{"compound": "Hf3Se2", "space_group": "I4/mmm", "system": "two-dimensional crystal, 3-layer-thick film", "method": "rVV10", "density of states N(E) averaged over approximately E_F ± 0.2 eV [states/eV per atom]": 0.324}
{"compound": "Ca2LaIr", "space_group": "Pnma", "method": "r2SCAN+SOC", "theoretical band gap [eV]": 0.00}